r2SCAN+U+rVV10 run on Ag2MgO4 [I41/amd] finished: heat of formation = -0.86 eV atom⁻¹